First-principles data

compound, symmetry, case, functional, remark, result
hydroxylated m-HfO₂(1̄11) with 2.3 terminal and 2.3 bridging OH groups per nm², -, "band of the antisymmetric deformation of CH3 bonded to Al (2 modes per cell) at the reacting site after the step O-H* + AlMe3 → O-AlMe2* + CH4, 1.3 nm² cell", r2SCAN+rVV10, not checked against measurements; the product may have lower forms, infrared band strength per cell for out-of-plane polarisation 0.5 km/mol
Si₂N₂O, -, "Si primary knock-on atom (PKA), sinoite structure, axes c < b < a, bonded to 3 N and 1 O, 200-atom cell at 0 K, kicked about 3° off the line of one of its bonds, towards that neighbour, 3° from pointing at a bonded neighbour, 97° from the c axis, on a line that passes 0.1 Å from the O atom 1.6 Å ahead, one trajectory after a recoil of 32.6 eV", r2SCAN molecular dynamics, -, recoil atom displacement after 37.39 fs 0.47 Å; recoil atom displacement after 56.9 fs 0.09 Å; recoil atom displacement after 82 fs 0.45 Å; recoil atom displacement after 123.86 fs 1.00 Å; recoil atom displacement after 184.96 fs 0.67 Å; recoil atom displacement after 276.7 fs 0.35 Å
diamond-cubic Ge, Fd-3m, "interstitial Ti, at the measured lattice, charge +1, spin 3/2, about Td symmetry, nucleus: Ge with 4 Ge at 2.43 to 2.45 Å, 5.0 Å from the atom with the most spin, mean of 4 alike", PBEsol on HSE06 geometries, the isotropic part lacks core polarization, a_iso(⁷³Ge) -6.73 MHz; ⁷³Ge axial hyperfine parameter b (defined by A∥ = a + 2b) 0.00 MHz
amorphous In-Ga-Zn-O (In:Ga:Zn = 2:1:3), -, "In atom (bonded to 6 O; 3.45 Å from the defect) at interstitial H (charge -1; as H on metal; nearest metals Zn at 1.7 Å, Zn at 1.7 Å, Zn at 2.6 Å, Zn at 2.7 Å and Zn at 3.0 Å)", r²SCAN, "not checked against measurements; a learned potential made the glass; usually not the lowest form at this charge; includes a lasting rearrangement of the glass; without the cell's charged background, about 0.2 eV higher per unit of positive charge; with the core hole its sign may differ", "initial-state In 1s binding energy relative to the average for indium in the defect-free film -0.22 eV; ΔE_B(In 1s, initial state) with respect to the same site in the defect-free cell 0.20 eV"